Formula, Space group, Functional, Mean atomic volume [Å3/atom]
Zr2In2C, R-3m, PET-OMAD-S (machine-learned potential), 19.6
C4Br2F6Te, C2/c, r2SCAN+D3(BJ), 18.4